PBEsol ΔSCF on r²SCAN+rVV10 geometries run on α-cristobalite SiO2(101) surface with 4.9 single silanol groups per nm², surface O atom (bonded to Si, and to Si of the adsorbate; 0.1 Å above the adsorbate-free surface's top heavy atom) beside the adsorbed product of the step O-SiH(NMe2)2* + NH3 → O-SiH(NH2)(NMe2)* + HNMe2 (earlier: SiH(NMe2)3 binds at O-H and loses NMe2 as HNMe2), θ = 0.61 nm⁻² (remark: its lab check passed, but had no case like this; the product may have lower forms) finished: EB(O 1s) (adsorbate-free surface E_vac = 0, calibrated to one experimental line) = 537.97 eV, ΔBE(O 1s) vs. the substrate peak = 0.03 eV
PBEsol ΔSCF on r²SCAN+rVV10 geometries run on hydroxylated (-111) face of monoclinic-phase HfO2 bearing 2.3 terminal and 2.3 bridging OH groups per square nanometer, O atom (in C5O5W; bonded to C; O-C 1.15 Å) of the adsorbed product of the step W(CO)6 → W(CO)5* + CO, θ = 0.76 nm⁻² (remark: its lab check passed, but had no case like this; the product may have lower forms) finished: EB(O 1s) (adsorbate-free surface E_vac = 0, calibrated to one experimental line) = 537.64 eV, ΔBE(O 1s) vs. the substrate peak = 2.29 eV